First-principles data

r²SCAN+rVV10 gives Pca2₁ ZrO$_{2}$ with La on 9.38% and V on 9.38% of the cation sites (zero external stress, one Zr$_{26}$La$_{3}$V$_{3}$O$_{64}$ SQS supercell, one domain, index 1 for the long axis and 3 for the polar axis, pointing along P relative to fluorite) (remark: not checked against measurements; the polar phase is strongly distorted) a d$_{33}$,f of a substrate-clamped film along the c axis of -6.93 pm/V.

HSE predicts that Pca2₁ ZrO$_{2}$ with Ba on 3.12% and Mo on 3.12% of the cation sites (zero external stress, one Zr$_{30}$BaMoO$_{64}$ SQS supercell, one domain, index 1 for the long axis and 3 for the polar axis, pointing along P relative to fluorite) (remark: not checked against measurements) has a d$_{33}$,f of a substrate-clamped film along the c axis of -5.36 pm/V.

r²SCAN+rVV10 gives wurtzite-structure ZnS with 25% of its cation sites occupied by Ca (stress-free, Zn$_{36}$Ca$_{12}$S$_{48}$ SQS supercell, one configuration, monodomain) (remark: not checked against measurements) a d$_{33}$,f of a substrate-clamped film along the c axis of 8.73 pm/V.

GGA-PBEsol predicts that Pca2_1 Hf$_{0.5}$Zr$_{0.5}$O$_{2}$:(Gd,Ti) with 6.25% Gd and 3.12% Ti on the cation sublattice and 1.56% charge-compensating V_O on the O sublattice (zero external stress, one Zr$_{15}$Hf$_{14}$Gd$_{2}$TiO$_{63}$ SQS supercell, one domain, index 1 for the long axis and 3 for the polar axis, pointing along P relative to fluorite) (remark: not checked against measurements; functionals disagree widely) has a d$_{33}$,f of a substrate-clamped film along the c axis of -3.17 pm/V.

LDA gives Ca-Zr co-doped wurtzite GaN with 16.7% Ca and 16.7% Zr on the cation sites ((0001) film, biaxial strain ε = 0%, one Ga$_{32}$Ca$_{8}$Zr$_{8}$N$_{48}$ quasirandom cell, no domain walls) (remark: the same calculation in r2SCAN+rVV10 missed its lab check) an effective piezoelectric coefficient d$_{33}$,f of a clamped film along the film normal of 7.60 pm/V.

LDA gives polar orthorhombic (Pca21) Hf$_{0.5}$Zr$_{0.5}$O$_{2}$ with Al on 6.25% of the cation sites and Cl on 3.12% of the anion sites (zero external stress, one Hf$_{15}$Zr$_{15}$Al$_{2}$O$_{62}$Cl$_{2}$ SQS supercell, one domain, index 1 for the long axis and 3 for the polar axis, pointing along P relative to fluorite) (remark: not checked against measurements) a d$_{33}$,f of a substrate-clamped film along the c axis of -5.18 pm/V.

GGA-PBEsol gives the polar orthorhombic Pca2_1 phase of ZrO$_{2}$ with 12.5% of its cations replaced by Al clustered on neighbouring sites and 3.12% of its O sites vacant for charge compensation (cell and ions relaxed to zero stress, Zr$_{28}$Al$_{4}$O$_{62}$ cell, single-domain state, 1 along the long axis, 3 along P measured from the fluorite phase) (remark: not checked against measurements) a d$_{33}$,f of a substrate-clamped film along the c axis of -7.21 pm/V.

LDA gives polar orthorhombic Hf$_{0.5}$Zr$_{0.5}$O$_{2}$ (space group 29) with cation-site Ba at 6.25% and compensating O vacancies on 3.12% of the O sublattice ((111) film, 0% biaxial strain, Hf$_{15}$Zr$_{15}$Ba$_{2}$O$_{62}$ SQS cell, single domain, axis 1 = long axis, axis 3 ∥ P (fluorite reference)) (remark: not checked against measurements) an effective piezoelectric coefficient d$_{33}$,f of a clamped film along the film normal of -3.90 pm/V.

r²SCAN+rVV10 predicts that wurtzite-structure ZnO with 8.33% of its cation sites occupied by Be ((0001) film, biaxial strain ε = +3%, one Zn$_{44}$Be$_{4}$O$_{48}$ quasirandom cell, no domain walls) (remark: this method missed its lab check) has an effective piezoelectric coefficient d$_{33}$,f of a clamped film along the film normal of 10.40 pm/V.

GGA-PBEsol predicts that polar orthorhombic (Pca21) HfO2 with Sc on 6.25% of the cation sites and P on 6.25% of the cation sites (stress-free, one quasi-random Hf28Sc2P2O64 cell, single domain, axis 1 the long one and 3 along the polarization as counted from fluorite) (remark: not checked against measurements) has a d$_{33}$,f of a substrate-clamped film along the c axis of -3.85 pm/V.

GGA-PBEsol predicts that polar orthorhombic (Pca21) ZrO2 with Sn on 6.25% of the cation sites ((111) film at -2% biaxial strain, one quasi-random Zr30Sn2O64 cell, single domain, axis 1 the long one and 3 along the polarization as counted from fluorite) (remark: not checked against measurements) has an effective piezoelectric coefficient d$_{33}$,f of a clamped film along the film normal of -3.50 pm/V.

HSE predicts that polar orthorhombic (Pca21) Hf0.5Zr0.5O2 with La on 12.5% of the cation sites and Mo on 6.25% of the cation sites (stress-free, one quasi-random Hf13Zr13La4Mo2O64 cell, single domain, axis 1 the long one and 3 along the polarization as counted from fluorite) (remark: not checked against measurements; the polar phase is strongly distorted) has a d$_{33}$,f of a substrate-clamped film along the c axis of -10.15 pm/V.